| Compound | Symmetry | Theory | Shortest distance from Nb to its first shell of neighbours [Å] | Longest distance from Nb to its first shell of neighbours [Å] |
|---|---|---|---|---|
| monoclinic Nb2AsP | Pc, No. 7 | r²SCAN | 2.559 | 2.606 |
| monoclinic Mg4TaNbN6 | Cm, No. 8 | r²SCAN | 1.897 | 2.013 |